| formula | space group | system | method | remark | result |
|---|---|---|---|---|---|
| Zr2PdGe2 | P4/mbm | neutral Ge vacancy, 30-atom cell | HSE06 | - | density of states within about 0.4 eV of the Fermi energy 0.398 states/eV per atom |
| monoclinic NiBF₅ | C2/c, no. 15 | O dopant on a F site (OF) (site 1 of 3), 1 in 20 | r2SCAN+rVV10 | not the ground state | cell spin magnetic moment 9 Bohr magnetons; maximum atom-resolved spin moment 1.823 Bohr magnetons |